Computed values

- BaHfN₂ (P4/nmm), (001) slab: DFT (r2SCAN) γ_surf 0.57 J m⁻²